Simulation summary

According to r2SCAN+rVV10, C10H9BrRu [No. 11] has a mean Ru Bader volume of 17.9 Å³, a mean C Bader volume of 10.5 Å³, a mean H Bader volume of 6.1 Å³ and a mean Br Bader volume of 35.0 Å³.
At the r2SCAN+rVV10 level, CdSb2S3Br2 [No. 12] shows a mean Cd Bader volume of 16.7 Å³, a mean Sb Bader volume of 22.9 Å³, a mean S Bader volume of 27.0 Å³ and a mean Br Bader volume of 33.7 Å³.
According to DFT-r2SCAN, Ni4Co3Cr [No. 139] has a mean Cr Bader volume of 9.6 Å³, a mean Co Bader volume of 10.7 Å³ and a mean Ni Bader volume of 11.2 Å³.
At the r2SCAN+rVV10 level, Bi3MgBa [No. 57] shows a mean Ba Bader volume of 29.0 Å³, a mean Mg Bader volume of 8.1 Å³ and a mean Bi Bader volume of 43.2 Å³.